DFT results

Within r²SCAN, Ba2GaGe3 [Fmmm] is found to have a unscreened plasma energy of free electrons of 3.74 eV, a least unscreened plasma energy over polarisations of 1.93 eV, a lowest plasmon of 11.50 eV, a sunlight absorbed by an opaque piece of 51 %, a daylight through a 10 nm film of 31 % and a width of hyperbolic range of 0.00 eV.
Within r²SCAN, BaNp(PO4)2 [C2/c] is found to have a sizes of spin moments (with spin-orbit coupling, Np) of 2.53 μB.
KTlUO4 [I4mm] was studied in r²SCAN+SOC, where its valence spin splitting equals 54 meV, its valence spin splitting coefficient α equals 0.33 eV Å, its conduction spin splitting equals 31 meV and its conduction spin splitting coefficient α equals 0.18 eV Å.
Within r²SCAN, PbAm2Si2S8 [Cc] is found to have an other spins edge below the valence band top of 0.21 eV and an other spins edge above the conduction band bottom of 2.62 eV.